Computed values

MoO2Br2/Mo(111) by rev-vdW-DF2 (remark: this method missed its lab check) => adsorption energy (negative values indicate binding) -6.46 eV, formation energy referenced to solid Mo and gas-phase HBr, H2O and H2 -7.09 eV